Calculated properties

- [Co(NH3)3(H2O)3]³⁺(aq) + NH3(aq) ⇌ [Co(NH3)4(H2O)2]³⁺(aq) + H2O: r²SCAN-D4/SMD//B3LYP-D4 with 12 explicit outer waters (remark: the same calculation in ωB97M-V/SMD missed its lab check; the method's mean absolute error on like measurements is 1.9 log units; a species may have a lower form) lg K for complex formation at 25 °C 6.8
- hexagonal LuRh3B2 [P6/mmm, No. 191], monocrystalline with (0001) top facet, current flow along [11-20], zero surface specularity: r²SCAN + a Boltzmann size-effect model (remark: not checked against measurements; its bulk resistivity comes from a calculation that missed its lab check) 295 K resistivity of a square nanowire, 5 nm × 5 nm cross-section 174 μΩ-cm, 295 K resistivity of a square nanowire, 10 nm × 10 nm cross-section 130 μΩ-cm, 295 K resistivity of a square nanowire, 20 nm × 20 nm cross-section 108 μΩ-cm
- the reaction CH2C(C)O* → CH2* + CCO* on Ru(0001): r²SCAN+rVV10//rev-vdW-DF2 (remark: not checked against measurements) Δ_rE for separately adsorbed species -0.24 eV
- polar orthorhombic Hf0.5Zr0.5O2 with Ce substituting for 6.25% of the cations, (111) thin film under -3% biaxial strain, one quasirandom Hf15Zr15Ce2O64 supercell: r²SCAN+rVV10 Ce effective coordination number 6.7, average length of bonds to Ce 2.245 Å, Hf effective coordination number 6.7, average length of bonds to Hf 2.112 Å, Zr effective coordination number 6.8, average length of bonds to Zr 2.125 Å
- amorphous In-Zn oxide (In:Zn = 2:1), O atom (bonded to 4 In; 3.58 Å from the defect) at an O vacancy holding one H (charge +1; as H on metal; the missing O was bonded to 3 In; nearest metals In at 2.0 Å, In at 2.1 Å, In at 2.8 Å, In at 3.3 Å and In at 3.7 Å): LAK on r²SCAN geometries (remark: such values missed their lab check; a learned potential made the glass) ¹⁷O quadrupolar coupling constant C_Q -2.36 MHz
- diamond cubic Si, complex formed by N at an interstitial site and N on a lattice site (N_i–N_Si), charge 0, atom: Si with 2 N at 1.77 Å and 2 Si at 2.50 Å, part of the defect: r²SCAN ΔSCF (remark: such values missed their lab check; one k-point can split like atoms by about 0.3 eV; the frozen core may make Si's shifts 10 to 20% too large) Si 2p BE shift vs. pristine crystal 1.37 eV, Si 2p initial-state CLS vs. defect-free bulk 1.21 eV, screening contribution to the Si 2p binding-energy shift with respect to the pristine crystal 0.16 eV
- SiH2I adsorbed on NiSi(111) exposing both Ni and Si atoms: r²SCAN+rVV10//rev-vdW-DF2 (remark: the same calculation in rev-vdW-DF2 missed its lab check) energy of formation from SiH4(g), HI(g) and H2(g) -1.95 eV
- wurtzite ZnO with Mg on 16.7% of the cation sites, (0001) film at -2% biaxial strain, one quasi-random Zn40Mg8O48 cell, uniform polarization reversal through the layered hexagonal structure: r²SCAN (remark: not checked against measurements) activation barrier for ferroelectric switching 334.0 meV per formula unit, energy difference between the reversed and initial states at fixed dopant positions -0.1 meV per formula unit
- cubic C [Fd-3m, No. 227], Cl at an interstitial site (Cl_i), +1 charge state, excluding phonon scattering by free carriers: PBEsol (partly with r²SCAN force constants) + T-matrix and Boltzmann transport (remark: the same calculation in r2SCAN missed its lab check on dopants that give free carriers; from a small supercell, whose images affect the defect strongly) defect density required to reduce the lattice thermal conductivity by 10% at room temperature 1.3e+18 per cm³, defect density required to reduce the lattice thermal conductivity by 50% at room temperature 1.6e+19 per cm³
- hexagonal VSi2 [P6_222, No. 180], native vanadium interstitial: PBEsol (remark: not checked against measurements) defect formation energy (effective), E_f^eff, for the on-stoichiometry crystal at 300 °C 5.59 eV
- amorphous 4:1:1 indium-gallium-zinc oxide, In atom (bonded to 4 O; 3.72 Å from the defect) at an O vacancy holding one H (charge +1; as H on metal; the missing O was bonded to 2 In, 1 Ga and 1 Zn; nearest metals In at 2.1 Å, Ga at 2.1 Å, In at 2.2 Å, Zn at 2.4 Å and Zn at 3.4 Å): r²SCAN (remark: such values missed their lab check, which had only other elements; a learned potential made the glass) ¹¹⁵In quadrupole coupling C_Q (eQV_zz/h) -226 MHz, quadrupolar asymmetry 0.63
- zinc-blende Si0.5Ge0.5, Pt at the Si position (Pt_Si), ordered compound, not a random alloy, M_tot(q = +1) = 1 μB, M_tot(q = 0) = 2 μB: DD-r²SCAN (remark: the same atoms are lower as another defect; the spin is unsure; such barriers missed their lab check, and real ones can be far lower) Marcus barrier for electron capture in charge state +1 1.27 eV, Marcus-theory energy barrier to hole capture, initial charge 0 0.14 eV